First-principles data

| crystal | case | theory | remark | ⁶⁷Zn quadrupolar coupling constant C_Q [MHz] |
|---|---|---|---|---|
| InGaZnO4 in a low-density amorphous state at 5.53 g/cm³ | Zn atom (bonded to 4 O; to 3 O without the defect; 3.53 Å from the defect) at an O vacancy holding one H (charge +1; as H on metal; the missing O was bonded to 2 In, 1 Ga and 1 Zn; nearest metals Ga at 1.8 Å, In at 2.2 Å, In at 2.6 Å, Zn at 3.6 Å and Zn at 3.7 Å) | LAK on r2SCAN geometries | such values missed their lab check; a learned potential made the glass; includes a lasting rearrangement of the glass | -32.8 |